Simulation summary

According to PBEsol + defect scattering theory, Vac_Al in orthorhombic Al₃Ni [Pnma] (Al 4c site) (remark: not checked against measurements) has a direction-averaged residual resistivity per atomic percent in the dilute limit of 24.6 μΩ cm per at.%.
According to LAK + defect scattering theory, Vac_Nb in cubic Nb (niobium metal) [Im3̄m] has a specific residual resistivity (dilute limit) of 5.90 μΩ cm per at.%.
According to PBEsol + defect scattering theory, Nᵢ in orthorhombic ZrSi (zirconium monosilicide) [Cmcm] (remark: not checked against measurements; another form has nearly the same energy) has a direction-averaged residual resistivity per atomic percent in the dilute limit of 47.2 μΩ cm per at.%.
According to PBEsol + defect scattering theory, C on Pt's site in PtAl2 [Fm-3m] (remark: not checked against measurements) has a specific residual resistivity (dilute limit) of 12.9 μΩ cm per at.%.
At the PBEsol + defect scattering theory level, Cᵢ in tetragonal Hf₂Si (dihafnium silicide) [I4/mcm] (remark: not checked against measurements) shows a direction-averaged residual resistivity per atomic percent in the dilute limit of 43.5 μΩ cm per at.%.
According to RPBE + defect scattering theory, Mg on Al's site in CuAl [C2/m] (the 2d Al site, cell with β = 125°) (remark: not checked against measurements) has a direction-averaged residual resistivity per atomic percent in the dilute limit of 1.83 μΩ cm per at.%.
At the LAK + defect scattering theory level, off-center O on Al's site in Os2Al3 [I4/mmm] (the 4e Al site) (remark: not checked against measurements; spin-orbit coupling would change it) shows a direction-averaged residual resistivity per atomic percent in the dilute limit of 82.2 μΩ cm per at.%.
According to PBEsol + defect scattering theory, Zr_Ni in cubic NiAl (nickel monoaluminide) [Pm3̄m] (remark: not checked against measurements) has a specific residual resistivity (dilute limit) of 19.6 μΩ cm per at.%.
At the PBEsol + defect scattering theory level, Si_Mo in cubic Mo (molybdenum) [Im3̄m] shows a specific residual resistivity (dilute limit) of 5.59 μΩ cm per at.%.
According to PBEsol + defect scattering theory, Al_Ti in tetragonal Al₃Ti (titanium trialuminide) [I4/mmm] (D0₂₂ phase) (remark: not checked against measurements) has a direction-averaged residual resistivity per atomic percent in the dilute limit of 28.7 μΩ cm per at.%.
According to PBEsol + defect scattering theory, Nᵢ in orthorhombic Al₂Ti [Cmmm] (a < b setting) (remark: not checked against measurements) has a direction-averaged residual resistivity per atomic percent in the dilute limit of 22.3 μΩ cm per at.%.
At the LAK + defect scattering theory level, Ru on Si's site in RuSi [Pm-3m] (remark: not checked against measurements) shows a specific residual resistivity (dilute limit) of 25.7 μΩ cm per at.%.
According to LAK + defect scattering theory, Ag_Al in tetragonal CuAl₂ (copper dialuminide) [I4/mcm] (remark: not checked against measurements) has a direction-averaged residual resistivity per atomic percent in the dilute limit of 4.25 μΩ cm per at.%.
At the PBEsol + defect scattering theory level, Clᵢ in tetragonal W₅Si₃ (pentatungsten trisilicide) [I4/mcm] (remark: not checked against measurements; a host atom left its site as it relaxed; spin-orbit coupling would change it) shows a direction-averaged residual resistivity per atomic percent in the dilute limit of 68.3 μΩ cm per at.%.
According to r²SCAN + defect scattering theory, Cᵢ in trigonal Cu₂Al₃ [P3̄m1] (remark: not checked against measurements) has a direction-averaged residual resistivity per atomic percent in the dilute limit of 30.3 μΩ cm per at.%, a dilute-limit defect resistivity per at.% for current along a of 27.0 μΩ cm per at.% and a Δρ0,c per at.% in the dilute limit of 36.8 μΩ cm per at.%.
At the LAK + defect scattering theory level, Cᵢ in hexagonal VSi₂ (vanadium disilicide) [P6₂22] (remark: not checked against measurements; only the initial slope, as a whole at.% may add far less) shows a direction-averaged residual resistivity per atomic percent in the dilute limit of 59.0 μΩ cm per at.%.